The band of the Al-N stretch of NH2 bonded to Al (mixed with the motion of the slab's own bonds; rock of NH2 bonded to Al; 5 modes per cell) at the reacting site after the step N-H* + HfCl4 → N-HfCl3* + HCl on AlN(10-10) slab with a single H adsorbed on every top-layer N and a single NH2 on every top-layer Al (cell covering 0.9 square nanometres) was studied in GGA-PBEsol (remark: not checked against measurements; the product may have lower forms), where its infrared intensity (per cell, field normal to the surface) equals 46 km/mol.

Within rev-vdW-DF2, the band of the bend of CH bonded to two C and Mg (the 3rd highest in wavenumber of 4 such; 2 modes per cell) at the reacting site after the step O-SiMe3* + MgCp2 → O-Mg(C5H5)* + Si(C5H5)Me3 (earlier: SiMe3(NMe2) binds at O-H and loses NMe2 as HNMe2) on (101) surface of α-cristobalite SiO2 with 4.9 Q³ silanols/nm² (cell covering 1.6 square nanometres) (remark: not checked against measurements; the product may have lower forms) is found to have an infrared intensity (per cell, field normal to the surface) of 3.3 km/mol.

The band of the Ge-H stretch of GeH bonded to Ge and two Si (one mode per cell) at the reacting site after the step SiH2* → SiH* + H* (bridging neighbouring atoms of two dimers in one row (Ge and Ge)) on 1 ML Ge/Si(001)-2×1, otherwise clean (cell covering 2.4 square nanometres) was studied in GGA-PBEsol (remark: not checked against measurements; the product may have lower forms), where its infrared intensity (per cell, field normal to the surface) equals 14 km/mol.

The band of the O-H stretch of weakly hydrogen-bonded OH bonded to In and Zn (one mode per cell) at the reacting site after the step O-H* + O-SiH2(NHtBu)* → (O)2SiH2* + tBuNH2 (earlier: SiH2(NHtBu)2 binds at O-H and loses NHtBu as tBuNH2) on a-InGaZnO4 (6.9 OH/nm²) (cell covering 1.2 square nanometres) was studied in GGA-PBEsol (remark: not checked against measurements; one small patch, and a learned potential made the glass; the product may have lower forms), where its infrared intensity (per cell, field normal to the surface) equals 6.6 km/mol.

The band of the symmetric C-H stretch of CH3 bonded to Si (3 modes per cell) at the reacting site after the step N-H* + SiMe3(NMe2) → N-SiMe3* + HNMe2 on aminated monoclinic HfO2(001) with surface densities of 3.8 bridging NH2/nm² and 3.8 bridging OH/nm² (cell covering 1.1 square nanometres) was studied in rev-vdW-DF2 (remark: not checked against measurements; the product may have lower forms), where its infrared intensity (per cell, field normal to the surface) equals 2.0 km/mol.

The band of the Ti-O stretch of OH bonded to two Sr and Ti (mixed with the symmetric Sr-O stretch of OH bonded to two Sr and Ti; skeletal bend at OH bonded to two Sr and Ti; 3 modes per cell) on hydroxylated tetragonal SrTiO3(001), SrO-ended, with 3.3 OH that bridge two Sr and 3.3 lattice OH per nm² (cell covering 1.2 square nanometres) was studied in r2SCAN+rVV10 (remark: not checked against measurements; the real surface's full reconstruction is left out; less sure, as it couples to atoms that were held), where its infrared intensity (per cell, field normal to the surface) equals 1.1 km/mol.

The band of the C-H stretch of CH bonded to two C and Co (5 modes per cell) at the reacting site after the step CoCp(CO)2 → Co(C5H5)(CO)* + CO* on clean Ru(0001) (cell covering 1.0 square nanometres) was studied in rev-vdW-DF2 (remark: not checked against measurements; the product may have lower forms), where its infrared intensity (per cell, field normal to the surface) equals 0.5 km/mol.

Within GGA-PBEsol, the band of the antisymmetric C-H stretch of CH3 bonded to N (the lower in wavenumber of 2 such; 4 modes per cell) at the reacting site before the step N-Hf(NH2)(NMe2)2* + NH3 → N-Hf(NH2)2(NMe2)* + HNMe2 (earlier: Hf(NMe2)4 binds at N-H and loses NMe2 as HNMe2, then NH3 replaces the grafted group's NMe2 with NH2, releasing HNMe2) on (0001) face of beta-Si3N4 carrying 6.0 NH2 sites and 6.0 NH sites per nm² (cell covering 1.5 square nanometres) (remark: not checked against measurements; rough, from few k-points) is found to have an infrared intensity (per cell, summed over both in-plane directions) of 270 km/mol.

The band of the antisymmetric Al-O stretch of OH bonded to three Al (mixed with the bend of OH bonded to Al; motion of the slab's own bonds; 9 modes per cell) on OH-terminated α-Al2O3(0001) with 5.1 terminal OH nm⁻² and 5.1 bridging OH nm⁻² (cell covering 1.4 square nanometres) was studied in GGA-PBEsol (remark: not checked against measurements), where its infrared intensity (per cell, field normal to the surface) equals 2.8 km/mol.

The band of the S-H stretch of weakly hydrogen-bonded SH bonded to Ge (3 modes per cell) on dimerized Ge(100)-(2×1) slab with one Ge–SH and one Ge–H bond per dimer (all Ge–SH on the same side of the row) (cell covering 1.3 square nanometres) was studied in GGA-PBEsol (remark: not checked against measurements), where its infrared intensity (per cell, field normal to the surface) equals 0.4 km/mol.

Within rev-vdW-DF2, the band of the umbrella of CH3 bonded to N (2 modes per cell) at the reacting site after the step SiMe3(NMe2) → SiMe3* + NMe2* on clean Al(111) (cell covering 1.1 square nanometres) (remark: not checked against measurements; the product may have lower forms) is found to have an infrared intensity (per cell, field normal to the surface) of 1.2 km/mol.

The band of the up-and-down vibration of H bonded to three Mo (mixed with the in-plane vibration of H bonded to three Mo; one mode per cell) at the reacting site before the step SiH3* → SiH2* + H* (earlier: SiH4 dissociates at its bond to H) on clean Mo(110) (cell covering 1.1 square nanometres) was studied in GGA-PBEsol (remark: not checked against measurements), where its infrared intensity (per cell, field normal to the surface) equals 0.1 km/mol.